amorphous Al2O3 capacitor with TiN(001) electrodes and 5.2 excess O atoms per nm², Ti atom (bonded to 5 O at 1.75 to 2.18 Å and 1 N at 2.06 Å; bonded to the added O; 1.9 Å into the amorphous Al2O3 from the electrode's outer plane) at interstitial O (1.7 Å into the amorphous Al2O3 from the electrode's outer plane) in a stack | r²SCAN ΔSCF (remark: atoms' shifts narrowly missed their lab check; one small model of the interface; the stack has a lower, rebuilt form; includes a wider rearrangement of the stack; atoms move off their sites; a final state screened by an electron from the metal, up to 1 eV under the poorly screened one) | Ti 2p core-level shift relative to the same atom in the defect-free structure 0.47 eV